When the Cu Σ5(210) grain boundary is calculated with r2SCAN (CP2K, on a learned potential's structure, transmission mesh ang: 130), the specific grain boundary resistance is 0.143 fΩ m².
We ran LDA (CP2K, on a learned potential's structure, mesh ang: 28, transmission mesh ang: 130) on a Σ5(210) grain boundary in Cu with O in hole 1 and found that its specific grain boundary resistance is 1.162 fΩ m².